Simulation summary

optB88-vdW on rev-vdW-DF2 geometries gives an ordered monolayer of the phosphonic acid C6H6F9O3P (R-PO(OH)2 → RPO3H* + H*, R = 1H,1H,2H,2H-perfluorohexyl, H* on a surface anion) on rutile SnO2, clean (110) surface (areal density 3.11 nm⁻², 2-molecule supercell) (remark: this kind of calculation missed its lab check; sensitive to the slab's thickness; such changes were mostly too negative; a proton has passed between the heads, so the equation gives their average form) a vacuum level shift ΔE_vac on coating, excluding band bending of 0.13 eV. r2SCAN+rVV10 on rev-vdW-DF2 geometries gives an ordered monolayer of the sulfonic acid C18H38O3S (R-SO3H → RSO3* + ½ H2, R = octadecyl) on clean Au(111) (areal density 4.58 nm⁻², 1-molecule supercell) (remark: this kind of calculation missed its lab check; such changes were mostly too negative; without the herringbone reconstruction) a Φ_coated − Φ_uncoated of -1.30 eV. BEEF-vdW on rev-vdW-DF2 geometries gives an ordered monolayer of the phosphonic acid C11H25O4P (R-PO(OH)2 → RPO3H* + ½ H2, R = 11-hydroxyundecyl) on clean Ag(111) (areal density 3.97 nm⁻², 2-molecule supercell) (remark: this kind of calculation missed its lab check; such changes were mostly too negative) a Φ_coated − Φ_uncoated of 0.33 eV. optB88-vdW on rev-vdW-DF2 geometries predicts that an ordered monolayer of the alcohol C12H26O (R-OH → RO* + H*, R = dodecyl, H* on a surface anion) on bare rutile TiO2(110) (2.61 molecules per nm², 1 per cell) (remark: this kind of calculation missed its lab check; sensitive to the slab's thickness; such changes were mostly too negative) has a vacuum level shift ΔE_vac on coating, excluding band bending of -1.28 eV. optB88-vdW on rev-vdW-DF2 geometries gives an ordered monolayer of the carboxylic acid C13H23F3O2 (R-COOH → RCOO* + ½ H2, R = 12,12,12-trifluorododecyl) on clean Ni(111) (areal density 4.81 nm⁻², 1-molecule supercell) (remark: this kind of calculation missed its lab check; such changes were mostly too negative; noisy by about 0.05 eV) a Φ_coated − Φ_uncoated of 0.07 eV. r2SCAN+rVV10 on rev-vdW-DF2 geometries predicts that an ordered monolayer of the thiol C11H25NS (R-SH → RS* + ½ H2, R = 11-aminoundecyl) on pristine (110) face of RuAl (areal density 3.99 nm⁻², 1-molecule supercell) (remark: this kind of calculation missed its lab check; r2SCAN+rVV10's magnetism here may be an artefact; such changes were mostly too negative) has a Φ_coated − Φ_uncoated of -0.46 eV. rev-vdW-DF2 gives an ordered monolayer of the phosphonic acid C7H9O3P (R-PO(OH)2 → RPO3H* + H*, R = benzyl, H* on a surface anion) on clean α-Al2O3(0001) surface (areal density 2.56 nm⁻², 1-molecule supercell) (remark: this kind of calculation missed its lab check; such changes were mostly too negative; protons moved, so the layer isn't quite the equation's product; includes a rearrangement of the surface) a vacuum level shift ΔE_vac on coating, excluding band bending of -0.18 eV. BEEF-vdW on rev-vdW-DF2 geometries gives an ordered monolayer of the carboxylic acid C13H23F3O2 (R-COOH → RCOO* + ½ H2, R = 12,12,12-trifluorododecyl) on clean Cu(100) (areal density 4.51 nm⁻², 2-molecule supercell) (remark: this kind of calculation missed its lab check; such changes were mostly too negative) a Φ_coated − Φ_uncoated of 0.78 eV. rev-vdW-DF2 predicts that an ordered monolayer of the carboxylic acid C8H8O2 (R-COOH → RCOO* + ½ H2, R = benzyl) on clean Al(111) (areal density 3.63 nm⁻², 1-molecule supercell) (remark: this kind of calculation missed its lab check; such changes were mostly too negative; a thicker slab binds a little more weakly) has a Φ_coated − Φ_uncoated of -1.29 eV. BEEF-vdW on rev-vdW-DF2 geometries gives an ordered monolayer of the carboxylic acid C7H6O2 (R-COOH → RCOO* + H*, R = phenyl, H* on a surface anion) on bare monoclinic ZrO2(001) (3.73 molecules per nm², 1 per cell) (remark: this kind of calculation missed its lab check; such changes were mostly too negative; the surface may rebuild to a lower form; includes a rearrangement of the surface) a vacuum level shift ΔE_vac on coating, excluding band bending of -1.91 eV. rev-vdW-DF2 predicts that an ordered monolayer of the thiol C11H22S (R-SH → RS* + ½ H2, R = undec-10-enyl) on pristine (100) face of TiN (areal density 3.74 nm⁻², 1-molecule supercell) (remark: this kind of calculation missed its lab check; such changes were mostly too negative) has a Φ_coated − Φ_uncoated of 1.14 eV.